First-principles data

monoclinic TiSn2TaS8 in P2/m, #10, two-dimensional (2D) nanosheet, layer count 3 by rVV10 (remark: doubtful: the cells may differ in a second way, such as a distortion that only some of them made, so their differences needn't come from the stated change) => work function 6.00 eV
Rh, film with its surfaces parallel to the (001) planes, slab thickness of about 9 Å by PBEsol => work function 5.20 eV
Mg3IrAu2 in P4/mmm, (110) surface, 6.6 Å film by r2SCAN+SOC => work function 4.23 eV
PtPd4Cu4 in I4/mmm, (110) surface, 11.4 Å film by r2SCAN+SOC => work function 4.92 eV
rhombohedral W7Ni6 (10-11) in R-3m, #166, t_film = 8.1 Å by vdW-DF3-opt1 => work function 4.80 eV
TiMnRhGe, film with its surfaces parallel to the (110) planes, slab thickness of about 13 Å by r2SCAN (remark: doubtful) => work function 4.50 eV
hexagonal Sc3Ru3BP2 (10-10) in P-62m, #189, t_film = 22.6 Å by r2SCAN+SOC => work function 3.63 eV
CaInF6, (001) film, about 13 Å thick, with Br for the outermost F by r2SCAN => work function 8.07 eV
rhombohedral Mn3Fe2Co2 (0001) in R-3m, #166, t_film = 13.9 Å by r2SCAN => work function 4.84 eV
AgCu3, film with its surfaces parallel to the (110) planes, ~8 Å slab cut parallel to the {100} planes of the cubic parent structure by SOGGA (remark: doubtful) => work function 4.45 eV
SrMgAg, film with its surfaces parallel to the (100) planes, roughly 8 angstroms thick, using the ordered phase's crystallographic axes by PBEsol => work function 3.40 eV
monoclinic Hf5TiN5 (100) in C2/m, #12, t_film = 4.7 Å by HSE06 => work function 3.26 eV
Hf2TaRu in P4/mmm, (110) surface, 6.8 Å film by r2SCAN => work function 4.25 eV
orthorhombic SrAgZn2In (100) in Imm2, #44, t_film = 8.6 Å by optB86b-vdW => work function 3.58 eV
Ta5Mo2, film with its surfaces parallel to the (0001) planes, thickness ≈ 13 Å, indexed as {111} in the underlying cubic cell, W substituted for the outermost Ta by vdW-DF-C09 => work function 3.83 eV
rock-salt ZrN (110), t_film = 9.7 Å by r2SCAN => work function 2.58 eV [experiment: ZrN (Fm-3m): work function 3.9 eV]